We ran r²SCAN on wurtzite-type Zn0.67Mg0.33O containing 4.17 at.% substitutional selenium on an anion basis (0 GPa, Zn32Mg16O46Se2 quasirandom supercell, single configuration) (remark: not checked against measurements) and found that its k_t² is 12.2 %.

When wurtzite ZnO doped with Y (4.17% of cation sites), charge-compensated by cation vacancies (2.08% of cation sites) (0 GPa, Zn45Y2O48 quasirandom supercell, single configuration) is calculated with GGA-PBEsol (remark: not checked against measurements), the k_t² is 8.2 %.